Q: What does DFT (r2SCAN) give for tetragonal Li₂₁Cr₆Mn₂Si₁₆H₂F₁₇(001) (I4/mmm)?
A: The surface energy is 1.47 J/m².

Q: What does r2SCAN+U give for cubic Be₃FeO₄ (P4̄3m)?
A: The formation energy is -2.44 eV per atom.

Q: What does hybrid DFT (HSE06) give for Sr2Bi2ZnTi3O12 (Cm)?
A: The computed band gap is 4.08 eV.

Task: estimate the r2SCAN+rVV10 result for rhombohedral Ag₃Au₃Sn₁₀P₁₂ (R3m).
Answer: volume 22.7 Å³ per atom

Q: What does DFT (r2SCAN) give for rhombohedral BeB₂N₂ (R3̄m)?
A: The formation energy is -0.54 eV per atom.

Q: What does r2SCAN+rVV10 give for triclinic SmHgW₂O₈(011) (P1̄) (remark: perhaps lowered by a distortion)?
A: The surface energy is 0.83 J/m².

Task: estimate the DFT (r2SCAN) result for orthorhombic Sc₂PdSi₃ (Fmmm).
Answer: formation energy -0.80 eV per atom

Q: What does a learned potential, on a structure that the potential relaxed and DFT didn't give for trigonal Hf₃B₃N (P3̄m1)?
A: The volume by a learned potential, on a structure that it relaxed and DFT didn't is 11.33 Å³ per atom, the formation energy by a learned potential, on a structure that it relaxed and DFT didn't is -1.196 eV per atom and the energy above rivals by a learned potential, on a structure that it relaxed and DFT didn't is 63 meV per atom.

Task: estimate the AMSET without the carriers' screening of phonons (r2SCAN's bands fitted to HSE06's, with spin-orbit coupling) result for Mg3Cd5Se16 (R-3) (temperature: 600, bands: hse06, carriers: holes, doping: 19).
Answer: mobility of holes at 600 K by AMSET 13 cm²/(V s), mobility of holes at 600 K by AMSET along the second-best axis 13 cm²/(V s), share of polar phonons in the pure crystal's scattering of holes at 600 K 97 %, rate at which polar phonons scatter holes in the pure crystal at 600 K 210.1 per ps, mobility with 10¹⁹ holes per cm³ at 600 K by AMSET 12 cm²/(V s) and conductivity with 10¹⁹ holes per cm³ at 600 K by AMSET 19 S/cm

Q: What does hybrid DFT (HSE06) give for rhombohedral ordered WSe₁.₂₅S₀.₇₅ (R3m)?
A: The computed least direct gap is 2.02 eV.

Q: What does DFT (r2SCAN) give for monoclinic strontium chromate(120) (NM calculation)?
A: The surface energy is 0.43 J/m².

Q: What does r2SCAN, for the best-conducting or the mean polarisation give for cubic SrVO3 (Pm-3m)?
A: The energy of the lowest plasmon for the best-conducting or the mean polarisation is 1.36 eV.

Q: What does HSE06 with spin-orbit coupling give for tetragonal Ca₆BiS₂ClF₁₀ (I4mm)?
A: The spin splitting at the conduction edge in HSE06 is 17 meV, the linear coefficient of the conduction edge's spin splitting in HSE06 is 1.08 eV Å, the share of Rashba's pattern in the conduction edge's spins in HSE06 is 5 %, the share of the conduction edge's spins on one axis in HSE06 is 71 %, the overall share of the conduction edge's spins on one axis in HSE06 is 50 % and the valley splitting of the valence edge in HSE06 is 0.000 meV.

Task: estimate the DFT (r2SCAN) result for hexagonal sodium metaborate (NaBO₂) (P6₃/m).
Answer: bulk modulus 42 GPa

Q: What does hybrid DFT (HSE06) give for tetragonal MgHgSi₂As₄ (I4̄) (temperature: 300, grain: 50)?
A: The lattice thermal conductivity in its best direction at 300 K by the Boltzmann equation in HSE06 is 4.65 W/(m K), the mean lattice thermal conductivity with one isotope of each element at 300 K by the Boltzmann equation in HSE06 is 4.52 W/(m K), the share of the heat-carrying phonons' scattering that is by four-phonon collisions at 300 K by the Boltzmann equation in HSE06 is 20.3 %, the free path beyond which half of the heat is carried at 300 K by the Boltzmann equation in HSE06 is 172.0 nm, the lattice thermal conductivity along a at 300 K by the Boltzmann equation in HSE06 is 4.65 W/(m K) and the lattice thermal conductivity along b at 300 K by the Boltzmann equation in HSE06 is 4.65 W/(m K).

Task: estimate the DFT (r2SCAN) result for cubic Sc₃SnN (Pm3̄m).
Answer: density 5.06 g/cm³, energy above competing phases -10 meV/atom, cohesive energy 5.32 eV/atom and states at Fermi level 0.57 per eV per atom